Calculated properties

* EuMg2Au2 (I4/mmm): DFT-PBEsol V/N 22.2 A^3/atom
* CaGePdSn (R3m, #160): PET-MAD-S 1.6 (machine-learned potential) formation enthalpy -0.54 eV atom⁻¹